DFT results

| compound | symmetry | case | functional | d(Ga–As) of the most stretched bond at tensile strain ε = 15% [Å] | d(Ga–As) of the most stretched bond at tensile strain ε = 18% [Å] | d(Ga–As) of the most stretched bond at tensile strain ε = 21% [Å] | d(Ga–As) of the most stretched bond at tensile strain ε = 24% [Å] | d(Ga–As) of the most stretched bond at tensile strain ε = 27% [Å] | d(Ga–As) of the most stretched bond at tensile strain ε = 30% [Å] |
|---|---|---|---|---|---|---|---|---|---|
| AsGa | F-43m | in uniaxial strain normal to (110), lateral lattice held | r²SCAN | 2.676 | 2.726 | 2.778 | 2.837 | 2.892 | 2.953 |